Computed values

We ran PBE+U on Gd3BWO9 (P63) and found that its volume is 13 Å³ per atom.